Simulation summary

We ran r2SCAN on a monoclinic C4Nb4Ti(001) slab (C2/m) and found that its E_surf is 2.39 J/m2.
We ran r2SCAN on an orthorhombic CaCu2Mg2(131) slab (Cmmm) and found that its E_surf is 0.90 J/m2.
When an orthorhombic LiMnNiO4(211) slab (Imma) is calculated with r2SCAN, the E_surf is 1.36 J/m2.
When a rhombohedral Co3FeTb2(10-11) slab (R-3m) is calculated with r2SCAN, the E_surf is 1.47 J/m2.
We ran r2SCAN on a rhombohedral GeLa2Pt3(10-14) slab (R-3m) and found that its E_surf is 1.02 J/m2.
When the (110) surface of SrPdGa3 (Cmcm) is calculated with r2SCAN, the E_surf is 0.94 J/m2.
We ran r2SCAN+rVV10 on a tetragonal Al6NbZr(113) slab (P4/mmm) and found that its E_surf is 2.04 J/m2.
When a monoclinic Ba17Cr12S36Sr(100) slab (C2) is calculated with r2SCAN, the E_surf is 0.70 J/m2.
We ran r2SCAN on an orthorhombic AgSSb(100) slab (Pnma) and found that its E_surf is 0.27 J/m2.
We ran r2SCAN on a rhombohedral Ag17Pt9Sb(10-11) slab (R3m) and found that its E_surf is 1.01 J/m2.
We ran r2SCAN+rVV10 on the (211) surface of Co2AuTe4 (Fd-3m) (no spin) and found that its E_surf is 0.88 J/m2.
When a monoclinic CdCuGaSe3(010) slab (Cm) is calculated with r2SCAN, the E_surf is 0.35 J/m2.